Computed values

compound  symmetry  case  observed  theory  remark  surface formation energy [J/m²]
orthorhombic ZrRuP  -  (001) face, 14.6-Å-thick slab  -  SevenNet-0 (machine-learned potential)  -  1.6
CoFe  Cmmm  (010) face, 4.0-Å-thick slab  -  PBE  -  2.2
alpha-quartz SiO2  -  (10-10) face, 11.6-Å-thick slab  surface energy 1 J/m² (quartz, single crystal, (10-10) face)  MACE-MPA-0 (machine-learned potential)  -  2.2
C40 MoSi2  -  (0001) face, 10.9-Å-thick slab  -  LDA  -  2.4
V2CN  P4/mmm  (110) surface, 4.1 Å film  -  r2SCAN  doubtful: it includes the strain energy of another functional's geometry  1.4
In2AlP2Sb  Imm2  (010) face, 6.3-Å-thick slab  -  PET-OMat-S (machine-learned potential)  -  0.6
Hg5SSe4  R3m  (11-20) face, 4.3-Å-thick slab  -  PBEsol  -  0.2
InGaAlP3  Cm  (010) face, 6.0-Å-thick slab  -  PET-OMat-S (machine-learned potential)  -  0.8
rock-salt CaSe  Fm-3m  (001) surface, 8.8 Å film  -  PBE  doubtful: it includes the strain energy of another functional's geometry  0.4
Mg4InSb  R-3m  (11-20) surface, 9.5 Å film  -  MACE-MPA-0 (machine-learned potential)  -  0.5
MoPt2-type VNi2  -  (001) face, 3.8-Å-thick slab  -  PBEsol  -  3.1
Si3CGe2  P3m1  (11-20) face, 3.6-Å-thick slab  -  PBEsol  -  0.6
In2GaAlN4  Cm  (010) face, 8.4-Å-thick slab  -  AM05  doubtful: it includes the strain energy of another functional's geometry  1.5
LiMgAs  F-43m  (110) surface, 4.4 Å film  -  PBE  -  0.6
Cd2ZnS2Se  Imm2  (010) face, 18.2-Å-thick slab  -  SCAN  doubtful: it includes the strain energy of another functional's geometry  0.5
RhTe2  Pnnm  (100) face, 13.5-Å-thick slab  -  PET-OMat-S (machine-learned potential)  -  0.7
TaNbO5  Pmn21  (100) surface, 5.7 Å film  -  MACE-MPA-0 (machine-learned potential)  -  0.6
L12 LaPd3  Pm-3m  (111) face, 4.8-Å-thick slab  -  PBEsol  -  1.2
Cd2Zn3S4Te  R3m  (11-20) face, 8.1-Å-thick slab  -  revPBE+D3  doubtful: it includes the strain energy of another functional's geometry  0.5
AlCu  P4/mmm  (110) surface, 11.8 Å film  -  PBEsol  -  1.3
Ta2W2Mo  Fmm2  (010) face, 6.8-Å-thick slab  -  EAM (force field)  -  2.2
Al  -  (001) face, 22.1-Å-thick slab  Al (Fm-3m): mean surface energy 0.98 J/m² (solid-vapor surface)  EAM (force field)  -  1.0
baddeleyite-type TaNO  -  (001) face, 10.3-Å-thick slab  -  r2SCAN  -  1.8
Nb2CN  R-3m  (11-20) surface, 4.7 Å film  -  PBEsol  -  3.0